Computed values

crystal  system  theory  remark  initial-state O 1s binding-energy shift (relative to its element's mean in the defect-free film) [eV]  initial-state O 1s binding-energy shift (relative to the same atom without the defect) [eV]
a-InGaZnO4 at a low density of 5.24 g/cm³  O atom (bonded to 1 In, 1 Ga and 2 Zn; 2.95 Å from the defect) at an O vacancy (charge 0; the missing O was bonded to 2 Ga and 1 Zn; nearest metals Zn at 1.4 Å, Ga at 1.7 Å, Ga at 2.8 Å, Ga at 3.6 Å and In at 3.7 Å)  r2SCAN  not checked against measurements; a learned potential made the glass; with the core hole its sign may differ  -0.19  -0.16